At the r²SCAN+D3(BJ) level, a sheet of Sn3Se2S4 in P-1 (1 layer) (remark: doubtful) shows a me* of 0.36 mₑ. At the HSE06 level, S-site P (P_S) (site 2 of 3) in ordered PbS₀.₈₇₅Se₀.₁₂₅ in No. 65 (1 in 14) shows a calculated largest energy gap near the Fermi level of 0.568 eV and a calculated electronic gap between occupied and empty levels of 0.000 eV. At the PBEsol level, a (10-10) film of Ca2MgIn6 (about 11 Å thick (on the ordered crystal's own axes)) shows a lattice parameter along the a axis of 6.375 Å, a unit cell dimension b of 6.596 Å, a nearest-neighbor distance averaged over all atoms of 3.019 Å and a thickness t measured between outermost atomic centres of 9.594 Å. At the PET-OMat-S (machine-learned potential) level, neutral antisite Zr on the Zn sublattice (Zr_Zn) in ZrAgZnSn in No. 47 (32-atom cell, from the pure elements) shows an E_f of 0.28 eV.